When Ge2Si3C5 (space group P3m1) (+3% biaxial strain in the (0001) plane, other dimensions held) is calculated with GFN1-xTB (tight binding), the strain energy E_s is 29.51 meV per atom and the average of the two in-plane principal stresses (tension taken as positive) is 12.60 GPa. We ran PET-OMat-S (machine-learned potential) on Ni3Ga2Sb2 (space group C2/m) (+3% uniaxial strain along [100], other dimensions held) and found that its strain energy E_s is 6.865 meV per atom and its axial stress under uniaxial loading (tensile positive) is 4.350 GPa. We ran PBE+D3(BJ) on cubic CsPbBr₃ (space group Pm3̄m, no. 221) (ε_[110] = +3%, uniaxial) and found that its strain energy E_s is 1.906 meV per atom and its axial stress under uniaxial loading (tensile positive) is 0.493 GPa. We ran DFT (PBE) on VCoSi (space group F4̄3m, no. 216) (ε_[001] = +1%, uniaxial) and found that its strain energy E_s is 0.967 meV per atom and its axial stress under uniaxial loading (tensile positive) is 2.386 GPa. We ran rigid-ion Morse (force field) on ilmenite-type MnSnO₃ (+2.25% shear, axes [112̄0] and [0001]) (remark: not the ground state) and found that its strain energy E_s is 0.989 meV per atom and its shearing stress (τ) is 1.159 GPa. When FeWSn2 (space group P21) (+2.4% biaxial strain in the (010) plane) is calculated with PET-OMat-S (machine-learned potential), the strain energy E_s is 10.98 meV per atom and the average of the two in-plane principal stresses (tension taken as positive) is 3.918 GPa. We ran PET-MAD-S 1.6+D3(BJ) (machine-learned potential) on ScGaAlN3 (space group Imm2) (+1% biaxial strain in the (001) plane) and found that its strain energy E_s is 3.309 meV per atom and its average of the two in-plane principal stresses (tension taken as positive) is 5.412 GPa. When MgZnO₂ (space group P3m1, no. 156) (-1.5% (0001) biaxial strain) is calculated with rigid-ion Morse (force field), the strain energy E_s is 2.735 meV per atom and the average of the two in-plane principal stresses (tension taken as positive) is -2.578 GPa. We ran MACE-MPA-0 (machine-learned potential) on SrCaTi₂O₆ (space group I4̄2m, no. 121) (-3.6% biaxial strain in (001), no Poisson relaxation) and found that its strain energy E_s is 39.54 meV per atom and its average of the two in-plane principal stresses (tension taken as positive) is -16.11 GPa. When ZrTiN₂ (space group R3̄m, no. 166) (+2% biaxial strain in (0001), no Poisson relaxation) is calculated with CHGNet 0.3.0 (machine-learned potential), the strain energy E_s is 10.93 meV per atom and the average of the two in-plane principal stresses (tension taken as positive) is 7.856 GPa. When Al₆SiGe (space group P6̄m2, no. 187) (ε_[11̄00] = +1.5%, uniaxial) is calculated with PET-OMAD-S (machine-learned potential), the strain energy E_s is 0.623 meV per atom and the axial stress under uniaxial loading (tensile positive) is 0.789 GPa. We ran GFN1-xTB (tight binding) on AlGaAs2 (space group P-4m2) (+1.6% biaxial strain in the (001) plane) and found that its strain energy E_s is 2.693 meV per atom and its average of the two in-plane principal stresses (tension taken as positive) is 1.147 GPa. When 2H-SiC (space group P6₃mc, no. 186) (+1% (0001) biaxial strain) is calculated with GFN1-xTB (tight binding), the strain energy E_s is 3.400 meV per atom and the average of the two in-plane principal stresses (tension taken as positive) is 4.730 GPa. We ran MACE-MPA-0 (machine-learned potential) on MnFeCoNi (space group Pmm2) (+0.8% uniaxial strain along [100]) and found that its strain energy E_s is 0.251 meV per atom and its axial stress under uniaxial loading (tensile positive) is 0.843 GPa. When CsKTeCl₆ (space group F4̄3m, no. 216) (ε_[110] = -2%, uniaxial) is calculated with PET-MAD-S 1.6 (machine-learned potential), the strain energy E_s is 0.845 meV per atom and the axial stress under uniaxial loading (tensile positive) is -0.458 GPa. When WMoS₂Se₂ (space group Pm, no. 6) (+2% biaxial strain in (001), no Poisson relaxation) is calculated with PET-OMAD-S+D3(BJ) (machine-learned potential), the strain energy E_s is 12.20 meV per atom and the average of the two in-plane principal stresses (tension taken as positive) is 5.320 GPa. When tetragonal SrSnO₃ (space group I4/mcm, no. 140) (+3% biaxial strain in (100), no Poisson relaxation) is calculated with r2SCAN meta-GGA, the strain energy E_s is 25.97 meV per atom and the average of the two in-plane principal stresses (tension taken as positive) is 10.01 GPa. When InGaN₂ (space group R3m, no. 160) (+1.5% (0001) biaxial strain) is calculated with DFT (PBEsol), the strain energy E_s is 5.472 meV per atom and the average of the two in-plane principal stresses (tension taken as positive) is 4.450 GPa. We ran PET-OMat-S (machine-learned potential) on FeB-type MnB (space group Pnma, no. 62) (ε_[100] = -1%, uniaxial) and found that its strain energy E_s is 0.798 meV per atom and its axial stress under uniaxial loading (tensile positive) is -3.080 GPa. When wurtzite LiF (+2% biaxial strain in (0001), no Poisson relaxation) is calculated with PET-OMAD-S (machine-learned potential), the strain energy E_s is 2.954 meV per atom and the average of the two in-plane principal stresses (tension taken as positive) is 2.251 GPa. We ran revPBE on half-Heusler TiCoSb (-2% (111) biaxial strain) and found that its strain energy E_s is 10.63 meV per atom. When GeSi₂O₆ (space group C2, no. 5) (+1.6% (100) biaxial strain) is calculated with DFT (PBEsol), the strain energy E_s is 1.261 meV per atom and the average of the two in-plane principal stresses (tension taken as positive) is 1.331 GPa. When Zr₄C₃N (space group R3̄m, no. 166) (+1.6% (101̄0) biaxial strain) is calculated with MACE-MPA-0 (machine-learned potential), the strain energy E_s is 11.33 meV per atom and the average of the two in-plane principal stresses (tension taken as positive) is 8.372 GPa. We ran MACE-MPA-0 (machine-learned potential) on Ca₂Mg₄AsBi₃ (space group Cm, no. 8) (ε_[001] = -2.4%, uniaxial) and found that its strain energy E_s is 2.812 meV per atom and its axial stress under uniaxial loading (tensile positive) is -1.305 GPa. We ran DFT (PBE) on wurtzite AlN (-0.5% (0001) biaxial strain) and found that its strain energy E_s is 0.759 meV per atom and its average of the two in-plane principal stresses (tension taken as positive) is -2.290 GPa. We ran MACE-MPA-0 (machine-learned potential) on KScCd2F8 (space group Cm) (-0.75% uniaxial strain along [010]) and found that its strain energy E_s is 0.243 meV per atom and its axial stress under uniaxial loading (tensile positive) is -0.544 GPa. We ran PET-OMat-S (machine-learned potential) on CaTi₄S₈ (space group R3̄m, no. 166) (ε_[112̄0] = +2%, uniaxial) and found that its strain energy E_s is 2.732 meV per atom and its axial stress under uniaxial loading (tensile positive) is 1.983 GPa. We ran PET-OMat-S (machine-learned potential) on ScCo₄Si (space group P6̄m2, no. 187) (+2.4% biaxial strain in (0001), no Poisson relaxation) and found that its strain energy E_s is 13.86 meV per atom and its average of the two in-plane principal stresses (tension taken as positive) is 6.846 GPa. We ran DFT (PBE) on Hf2TiSiO8 (space group Cmm2) (+2% biaxial strain in the (100) plane, other dimensions held) (remark: doubtful) and found that its strain energy E_s is 15.25 meV per atom. When MgCd₃Zn₄O₈ (space group P3m1, no. 156) (-2% (0001) biaxial strain) is calculated with DFT (PBEsol), the strain energy E_s is 5.496 meV per atom and the average of the two in-plane principal stresses (tension taken as positive) is -3.178 GPa. We ran MACE-MPA-0 (machine-learned potential) on HfZr₂GeO₈ (space group I4̄, no. 82) (+1% biaxial strain in (001), no Poisson relaxation) and found that its strain energy E_s is 3.729 meV per atom and its average of the two in-plane principal stresses (tension taken as positive) is 5.209 GPa. When a sheet of WS2 (+0.75% biaxial strain in its plane) is calculated with Stillinger-Weber (force field), the strain energy E_s is 1.522 meV per atom and the mean normal membrane stress (tension positive) is 1.132 N/m.